non-crystalline HfO₂ with 6.7 surface OH groups per square nanometer, reaction HfCl4 → HfCl3* + Cl* at a full inhibitor layer of pinacolborane (bound by HBpin + H* → BC6H12O2* + H2; 3.3 per nm²), less one molecule per cell,, 10 Pa gas pressure, 1.19 nm² cell by transition-state theory on HSE06-D3(BJ)//r2SCAN+rVV10 (remark: not checked against measurements; from a constrained structure, not a true saddle; one patch of a glass that a learned potential made; the top may be a constrained point on the way into the layer; with estimated vibrations) => log10 of the first-order rate constant for reaction of the adsorbed species, in s⁻¹, at 250 °C 12.2
amorphous SiO₂ with a methylated surface, used as a model of SiOCH, having 2.8 Si-CH₃ and 1.4 OH per square nanometer, reaction Ru(tmm)(CO)3 → Ru(tmm)(CO)2* + CO (Ru(tmm)(CO)3 = tricarbonyl(trimethylenemethane)ruthenium) at a full inhibitor layer of (3-aminopropyl)triethoxysilane (bound by APTES + H* → SiC7H18NO2* + C2H6O; 0.7 per nm²), 10 Pa gas pressure, 1.45 nm² cell by transition-state theory on optB88-vdW//r2SCAN+rVV10 (remark: not checked against measurements; one patch of a glass that a learned potential made; the slab may have a lower form; with estimated vibrations) => log10 of the first-order rate constant for reaction of the adsorbed species, in s⁻¹, at 250 °C -4.4
clean (110) surface of tungsten, reaction SiH3(NSi2H6) → SiH3* + NSi2H6* at a full inhibitor layer of butanethiol (bound by BuSH → C4H9S* + ½ H2; 6.1 per nm²), less one molecule per cell,, 10 Pa gas pressure, 1.48 nm² cell by transition-state theory on optB88-vdW//r2SCAN+rVV10 (remark: not checked against measurements; from a constrained structure, not a true saddle; other bonds change too; the inhibitors move aside, over an unknown barrier; the reference layer relaxed to a lower form; the top may be a constrained point on the way into the layer; with estimated vibrations) => log10 of the first-order rate constant for reaction of the adsorbed species, in s⁻¹, at 250 °C 4.0
clean TiN(100) surface, reaction [C2H3O2]* + MoF6 → F* + [C2H3O2]MoF5* at a full inhibitor layer of acetic acid (bound by AcOH → C2H3O2* + ½ H2; 5.6 per nm²), 10 Pa gas pressure, 1.78 nm² cell by transition-state theory on rev-vdW-DF2//r2SCAN+rVV10 (remark: not checked against measurements; each molecule is taken to wait as the bound ion; from a constrained structure, not a true saddle; its electronic state is in doubt; the adsorbed precursor is ionized, so this holds only at about one per cell; with estimated vibrations) => log10 of the first-order rate constant for reaction of the adsorbed species, in s⁻¹, at 400 °C 3.7
clean (0001) surface of ruthenium, reaction [C8H18O3P]H* + Ru(EtCp)2 → [C8H18O3P]Ru(EtCp)* + EtCpH (Ru(EtCp)2 = bis(ethylcyclopentadienyl)ruthenium) at a full inhibitor layer of octylphosphonic acid (bound by OctPO3H2 → PC8H18O3* + ½ H2; 5.7 per nm²), less one molecule per cell,, 10 Pa gas pressure, 1.57 nm² cell by transition-state theory on optB88-vdW//r2SCAN+rVV10 (remark: not checked against measurements; a higher saddle may lie on the way; an inhibitor lifts off the surface, over an unknown barrier; an unconfirmed saddle; the reference layer relaxed to a lower form; with estimated vibrations) => log10 of the first-order rate constant for reaction of the adsorbed species, in s⁻¹, at 250 °C -17.5
amorphous Si₃N₄, surface groups: 4.3 NH₂/nm² + 4.3 NH/nm², reaction Ru(cymene)(chd) → Ru(cymene)* + chd (Ru(cymene)(chd) = (1,3-cyclohexadiene)(p-cymene)ruthenium), 10 Pa gas pressure, 1.16 nm² cell by transition-state theory on optB88-vdW//r2SCAN+rVV10 (remark: r2SCAN+rVV10 missed its lab check on sticking probabilities; a lower path may exist; its edge-sharing tetrahedra may be unusually reactive; one patch of a glass that a learned potential made; the slab has a lower form) => log10 of the first-order rate constant for reaction of the adsorbed species, in s⁻¹, at 250 °C -14.0
clean (111) surface of copper, reaction HfCp2Me2 → HfC11H13* + CH3* (HfCp2Me2 = bis(cyclopentadienyl)dimethylhafnium) at a full inhibitor layer of acetic acid (bound by AcOH → C2H3O2* + ½ H2; 6.7 per nm²), less one molecule per cell,, 10 Pa gas pressure, 1.48 nm² cell by transition-state theory on optB88-vdW//r2SCAN+rVV10 (remark: not checked against measurements; an unconfirmed saddle; the inhibitors move aside, over an unknown barrier; with estimated vibrations) => log10 of the first-order rate constant for reaction of the adsorbed species, in s⁻¹, at 250 °C -4.6
non-crystalline Al₂O₃ with 7.2 surface OH groups per square nanometer, reaction O-H* + MoO2Cl2 → O-MoO2Cl* + HCl at a full inhibitor layer of pinacolborane (bound by HBpin + H* → BC6H12O2* + H2; 2.7 per nm²), 10 Pa gas pressure, 1.11 nm² cell by transition-state theory on ωB97M-V//r2SCAN+rVV10 (remark: not checked against measurements; from a constrained structure, not a true saddle; one patch of a glass that a learned potential made; the slab has a lower form; with estimated vibrations) => log10 of the first-order rate constant for reaction of the adsorbed species, in s⁻¹, at 400 °C 4.2